formula, symmetry, case, method, remark, formation energy [eV]
Ge2SiN4, "R3m, rhombohedral", "neutral vacant Si site (Va_{Si}) (6-fold site), 28-atom cell, from the pure elements", DFT (PBE), -, 9.35
ZrSiO, "P4/nmm, tetragonal", "neutral vacant Si site (Va_{Si}), 24-atom cell, from the pure elements", DFT (r2SCAN), -, 1.09
ScInSiGeO7, P1, "neutral Ge interstitial, 33-atom cell, from the pure elements", DFT (PBE), doubtful: it includes the strain energy of another functional's geometry, 4.02
AlBAs2, I212121, "neutral B-on-As antisite (site 1 of 3), 32-atom cell, from the pure elements", DFT (PBEsol), -, 2.22
Cd4MnS5, "Cm, monoclinic", "neutral vacant S site (Va_{S}) (site 1 of 5), 30-atom cell, from the pure elements", DFT (PBEsol), -, 2.69
TaNbN, "P3m1, trigonal", "neutral Nb on the Ta site (Nb_{Ta}), 27-atom cell, from the pure elements", DFT (PBEsol), -, -0.04
ScBAs2, "Cm, monoclinic", "neutral O interstitial (O_{i}), 36-atom cell, from the pure elements", DFT (r2SCAN), doubtful: it includes the strain energy of another functional's geometry, -2.87
NbMo3S4Se4, "Pm, monoclinic", "neutral Nb on the Mo site (Nb_{Mo}) (next to 3 S and 3 Se), 24-atom cell, from the pure elements", PET-MAD-S 1.6 (machine-learned potential), doubtful: it includes the strain energy of another functional's geometry, -0.44
GaAl2PAs2, "P3m1, trigonal", "neutral vacant As site (Va_{As}) (next to 3 Al and 1 Ga), 24-atom cell, from the pure elements", PET-OMat-S (machine-learned potential), -, 3.43
Li2AgAl3O6, "C2/m, monoclinic", "neutral vacant O site (Va_{O}) (site 3 of 3), 36-atom cell, from the pure elements", SCAN, doubtful: it includes the strain energy of another functional's geometry, 7.29
Hf3ZrN4, "P4/mmm, tetragonal", "neutral vacant Zr site (Va_{Zr}), 32-atom cell, from the pure elements", DFT (PBEsol), doubtful: it includes the strain energy of another functional's geometry, 2.98
NaBiAsBr, "R3m, rhombohedral", "neutral vacant As site (Va_{As}), 28-atom cell, from the pure elements", r2SCAN+D3(BJ), -, 2.02
Ca6HfO8, "Fm-3m, cubic", "neutral vacant Ca site (Va_{Ca}), 30-atom cell, from the pure elements", MACE-MPA-0 (machine-learned potential), -, 7.49
2H-SiC, "P63mc, hexagonal", "neutral Li interstitial (Li_{i}), 36-atom cell, C-rich", rev-vdW-DF2, doubtful: it includes the strain energy of another functional's geometry, 3.58
HfZr3O8, "Amm2, orthorhombic", "neutral vacant O site (Va_{O}) (site 4 of 6), 24-atom cell, from the pure elements", RPBE, doubtful: it includes the strain energy of another functional's geometry, 5.47
Sc2GaN3, "Immm, orthorhombic", "neutral vacant N site (Va_{N}) (site 2 of 2), 30-atom cell, from the pure elements", DFT (PBE), -, 2.75